Li4ZnRuO6 (space group C2)
functional: DFT (r2SCAN)
volume per atom: 8.9 Å^3/atom

Tl3VO4 (space group Imm2, #44)
functional: DFT (r2SCAN)
EFG tensor eigenvalue Vzz for V: 1.40 ×10²¹ V/m²
EFG asymmetry parameter η at the V site: 0.11
V quadrupolar coupling magnitude: 1.76 MHz
highest zero-field quadrupole resonance frequency of the V nuclei: 0.377 MHz

Yb2LuBiO6 (space group P21/c, #14)
functional: DFT (r2SCAN)
Bi quadrupolar coupling magnitude: 248 MHz
highest zero-field quadrupole resonance frequency of the Bi nuclei: 40.4 MHz

CsLaCuO3 (space group C2/m, #12)
functional: r2SCAN shifted to the HSE06 gap
computed energy difference ΔE (absorption onset minus band gap): 0.30 eV
photon energy hν at the 10 per micron onset of direct absorption: 3.33 eV
linear absorption coefficient (direct transitions, 589 nm): 0.00 per μm
theoretical maximum power conversion efficiency of a 0.5 μm thick solar cell from direct absorption: 1.9 %

Dion–Jacobson layered perovskite CsLaNb2O7
functional: DFT (r2SCAN)
La quadrupolar coupling magnitude: 18.4 MHz
highest zero-field quadrupole resonance frequency of the La nuclei: 3.95 MHz
EFG tensor eigenvalue Vzz for Nb: -5.48 ×10²¹ V/m²
EFG asymmetry parameter η at the Nb site: 0.00
Nb quadrupolar coupling magnitude: 42.4 MHz
highest zero-field quadrupole resonance frequency of the Nb nuclei: 7.06 MHz

C16H12ClNOS (space group P-1)
functional: r2SCAN+rVV10
mean Bader charge on carbon atoms: 0.09 e
mean Bader charge on hydrogen atoms: 0.10 e
mean Bader charge on oxygen atoms: -1.23 e
mean Bader charge on nitrogen atoms: -1.33 e
mean Bader charge on sulfur atoms: 0.16 e
mean Bader charge on chlorine atoms: -0.27 e

La3Fe2Si7 (space group Cmmm)
functional: DFT (r2SCAN)
Fermi-level DOS projected onto La 5d orbitals (per eV per La atom): 0.33
Fermi-level DOS projected onto La 4f orbitals (per eV per La atom): 0.073
Fermi-level DOS projected onto Fe 3d orbitals (per eV per Fe atom): 0.78
Fermi-level DOS projected onto Si 3p orbitals (per eV per Si atom): 0.18

Pd5Pt5Cu2 (space group C2/m, #12)
functional: DFT (r2SCAN)
reflectance at 450 nm: 67 %
reflectance at 550 nm: 72 %
reflectance at 633 nm: 75 %
reflectance at 650 nm: 75 %